Computed values

We ran r²SCAN+rVV10 on a stack of two identically oriented BN monolayers gliding from the Ab Bc to the Ab Ca arrangement (8 GPa out-of-plane compression, bottom-to-top site notation, anions capitalized) (remark: not checked against measurements) and found that its energy per unit length of a shear soliton (FK model) is 1.305 eV/nm, its line energy of a tensile domain wall in the Frenkel-Kontorova model is 2.079 eV/nm and its tensile domain-wall width w from the Frenkel-Kontorova (FK) model is 6.26 nm.